DFT results

Within r2SCAN+rVV10, the reaction Mo(cht)(CO)3 → C10H7MoO3* + H* (by C-H scission, on the surface's metal atoms; Mo(cht)(CO)3 = tricarbonyl(cycloheptatriene)molybdenum) at a full inhibitor layer of pyridine (bound by pyridine → C5H4N* + ½ H2; 4.5 per nm²) on bare TiN(100) surface (cell footprint 1.78 nm²) (remark: not checked against measurements; a higher saddle may lie on the way; its electronic state is in doubt) is found to have an activation energy Ea referenced to the adsorbed state of 3.12 eV.